With r²SCAN, we obtain for TbBi2O4Br in P4/mmm (temperature: 300 K) a phonon frequency at which cumulative κ_lat reaches 50% of the total of 57 cm^-1 and a phonon frequency at which cumulative κ_lat reaches 90% of the total of 280 cm^-1.